Calculated properties

crystal, space group, case, functional, remark, result
"hydroxylated monoclinic HfO2(-111), with 2.3 terminal OH and 2.3 bridging OH per nm²", -, "band of the C-F stretch of CF bonded to C and two F (mixed with the skeletal bend at C bonded to C and three F; one mode per cell) at the reacting site after the step OH* + CF3COOH → O2CCF3* + H2O, 1.3 nm² cell", rev-vdW-DF2, such values missed their lab check in r2SCAN+rVV10; the product may have lower forms, harmonic wavenumber 1150 cm^-1
(110)-oriented silicon with hydrogen surface termination outside the reaction site, -, "loss peak (mostly the Si-H stretch of SiH2 bonded to Cl and Ge) in the infrared difference spectrum (after less before, reacting groups only, field normal to the surface, 20 cm-1 line width) of the step SiH2Cl* → SiH* + HCl(g) (at two bonded surface atoms (Ge-SiH2Cl and Ge-H)), in-plane cell area of 1.3 nm²", r2SCAN+rVV10, the product may have lower forms, harmonic wavenumber 2209 cm^-1
β-Si₃N₄, -, "Nᵢ defect, charge +1, C1 symmetry, local vibrational mode: the 2nd highest of 2, mainly a stretch of Si-N, in a phonon gap", PBEsol at r2SCAN's lattice, "its lab check passed, but had no case like this; the structure may be metastable in r2SCAN; may lie within the host's longitudinal optical band", harmonic wavenumber 800 cm^-1
Si₂N₂O, #36, "nearest-neighbor N_O–V_O pair, charge +1, Cs symmetry, local vibrational mode: the highest of 2, an asymmetric Si-N-Si stretch", r2SCAN, "its lab check passed, but had no case like this; the structure may be metastable in r2SCAN", harmonic wavenumber 1353 cm^-1; ν̃_harm (¹⁴N → ¹⁵N at the defect's N) 1318 cm^-1
amorphous SiO₂ with a surface OH density of 4.1 nm⁻², -, "band of the O-H stretch of hydrogen-bonded OH bonded to Si (one mode per cell) at the reacting site after the step O-H* + HfCl4 → O-HfCl3* + HCl, in-plane cell area of 1.5 nm²", r2SCAN+rVV10, "such values missed their lab check in r2SCAN+rVV10; one small patch, and a learned potential made the glass; the product may have lower forms", harmonic wavenumber 3530 cm^-1; harmonic frequency of the deuterated isotopologue (D replacing H) 2576 cm^-1
anatase TiO₂, -, "nearest-neighbor V_Ti–Hᵢ pair, charge -3, C1 symmetry, local vibrational mode: the 2nd highest of 2, a bend or wag of H across its bond to O", HSE06 at r2SCAN's lattice, -, harmonic wavenumber 1013 cm^-1
amorphous Al₂O₃ with a surface OH density of 7.2 nm⁻², -, "band of the symmetric C-H stretch of CH3 bonded to Si (3 modes per cell) at the reacting site after the step O-H* + SiMe3(NMe2) → O-SiMe3* + HNMe2, in-plane cell area of 1.1 nm²", rev-vdW-DF2, "such values missed their lab check in r2SCAN+rVV10; one small patch, and a learned potential made the glass; the product may have lower forms", intensity-weighted ⟨ν̃_harm⟩ 2925 cm^-1
pristine Ru(0001), -, "band of the antisymmetric C-H stretch of CH3 bonded to C (2 modes per cell) at the reacting site after the step EtSH → SEt* + H* (EtSH dissociates at a bond to H), in-plane cell area of 1.0 nm²", r2SCAN+rVV10, such values missed their lab check in r2SCAN+rVV10; the product may have lower forms, intensity-weighted ⟨ν̃_harm⟩ 3094 cm^-1; anharmonic frequency (Morse estimate) 2965 cm^-1; harmonic frequency of the deuterated isotopologue (D replacing H) 2291 cm^-1
tungstenite (WS₂), #194, "nearest-neighbor C_S–Hᵢ pair, 2H polytype, at the measured lattice, charge -1, C3v symmetry, local vibrational mode: the 2nd highest of 4, a bend or wag of H across its bond to C, 2-fold degenerate", HSE06, -, harmonic wavenumber 889 cm^-1
C, #227, "nearest-neighbor Be_C–Hᵢ pair, charge -1, Cs symmetry, local vibrational mode: the highest of 3", HSE06 at r2SCAN's lattice, -, harmonic wavenumber 2866 cm^-1
pristine Ge(001)(2×1), -, "band of the symmetric Si-H stretch of SiH2 bonded to Ge and Si (one mode per cell) at the reacting site after the step Si2H6(g) → Si2H5* + H* (at neighbouring atoms of two dimers in one row (bare Ge and bare Ge)), in-plane cell area of 2.6 nm²", PBEsol, the product may have lower forms, harmonic wavenumber 2117 cm^-1
bixbyite In₂O₃, #206, "nearest-neighbor N_O–V_In pair, charge +4, C1 symmetry, local vibrational mode: the 4th highest of 6 found about its light atoms", r2SCAN, "its lab check passed, but had no case like this; further local modes may be missing", harmonic wavenumber 765 cm^-1; ν̃_harm (¹⁴N → ¹⁵N at the defect's N) 746 cm^-1
"AlN(10-10), with one NH2 on each top Al and one H on each top N", -, "band of the rock of CH3 bonded to N (mixed with the rock of CH3 bonded to C; the 2nd highest in wavenumber of 3 such; 5 modes per cell) at the reacting site after the step N-H* + Hf(NEtMe)4 → N-Hf(NEtMe)3* + HNEtMe, 0.9 nm² cell", r2SCAN+rVV10, noisy force constants; the product may have lower forms, intensity-weighted ⟨ν̃_harm⟩ 1135 cm^-1; harmonic frequency of the deuterated isotopologue (D replacing H) 964 cm^-1
monoclinic ZrO₂, -, "nearest-neighbor Si_Zr–Hᵢ pair, charge +1, C1 symmetry, local vibrational mode: the 3rd highest of 6, mainly a stretch of O-Si", r2SCAN, "its lab check passed, but had no case like this", harmonic wavenumber 943 cm^-1; harmonic frequency with the defect's ²⁸Si replaced by ³⁰Si 932 cm^-1; harmonic wavenumber after ¹⁶O → ¹⁸O isotopic substitution of one oxygen atom 1.62 Å from the defect's silicon 920 cm^-1
GaN(10-10) with all Ga on-top sites singly occupied by NH₂ and all N on-top sites by H, -, "band of the rock of NH2 bonded to Ga (mixed with the wag of NH2 bonded to Ga; 6 modes per cell), in-plane cell area of 1.0 nm²", r2SCAN+rVV10, -, intensity-weighted ⟨ν̃_harm⟩ 847 cm^-1; harmonic frequency of the deuterated isotopologue (D replacing H) 618 cm^-1
β-Ga₂O₃, #12, "nearest-neighbor Li_Ga–Hᵢ pair, charge -1, at a 4-fold site of Ga, Cs symmetry, local vibrational mode: the 2nd highest of 2, a bend or wag of H across its bond to O", RPBE at r2SCAN's lattice, may lie within the host's longitudinal optical band, harmonic wavenumber 829 cm^-1
clean Si0.75Ge0.25(001)-2×1, -, "band of the Ge-H stretch of GeH3 bonded to Si (one mode per cell) at the reacting site after the step GeH4(g) → GeH3* + H* (at the two atoms of one dimer (bare Si and bare Si)), in-plane cell area of 2.4 nm²", r2SCAN+rVV10, the product may have lower forms, harmonic wavenumber 2134 cm^-1; anharmonic frequency (Morse estimate) 2057 cm^-1; harmonic frequency of the deuterated isotopologue (D replacing H) 1520 cm^-1
4H-SiC, #186, "Cᵢ defect, 4H polytype, charge 0, Cs symmetry, local vibrational mode: the highest of 4, mainly a stretch of C-C", PBEsol at r2SCAN's lattice, the ground state's spin is unsure, harmonic wavenumber 1467 cm^-1
ordered Hf₀.₅Zr₀.₅O₂, #7, "nearest-neighbor C_O–C_O pair, polar orthorhombic phase, Hf and Zr in alternate (001) planes, charge -2, at a 4-fold site of O and a 3-fold site of O, C1 symmetry, local vibrational mode: the highest of 2, mainly a stretch of C-C", RPBE at r2SCAN's lattice, "its lab check passed, but had no case like this", harmonic wavenumber 1009 cm^-1
zinc blende AlAs, #216, "nearest-neighbor O_As–Hᵢ pair, charge 0, Cs symmetry, local vibrational mode: the 2nd highest of 10 found about its light atoms, a bend or wag of H across its bonds to Al and Al", PBEsol at r2SCAN's lattice, further local modes may be missing, vibrational wavenumber in the harmonic approximation using a cell with 64 sites and a single k point 695 cm^-1
wurtzite ZnO, #186, "nearest-neighbor N_O–V_O pair, charge -1, Cs symmetry, local vibrational mode: the 3rd highest of 3, mainly a stretch of Zn-N", RPBE at r2SCAN's lattice, "its lab check passed, but had no case like this; may lie within the host's longitudinal optical band", harmonic wavenumber 602 cm^-1